Crystal & Space group & Case & Theory & Density of states within about 0.4 eV of the Fermi level [states/eV per atom] \\
\hline
ordered Hf0.6Ti0.4Se2 & P-3m1 & V_Se[0] (site 1 of 5), 45 atoms per supercell & rVV10 & 0.412 \\
Ti3Se4 & P63/m & Br_Se (4-fold site), 1 of 16 replaced & r2SCAN & 0.613 \\
Sn2AsTe & R3m & P_As, 1 of 7 replaced & r2SCAN+SOC & 0.428 \\
Sr4GaBi & C2/c & Ge substituting for Bi, 1 in 4 & r2SCAN & 0.648 \\
RuMo2NbN4 & P3m1 & V_Nb[0], 32 atoms per supercell & revTPSS & 0.531 \\
Bi2AuPd3Sb6 & R-3 & Sn_Bi, 1 of 8 replaced & r2SCAN & 0.385 \\
Sn2Mg6Ba & P4/mmm & - & r2SCAN+SOC & 0.300 \\
Al4Au3Sr2Sb & P-4m2 & Zn_Au (4-fold site), 1 of 12 replaced & PBEsol & 0.418 \\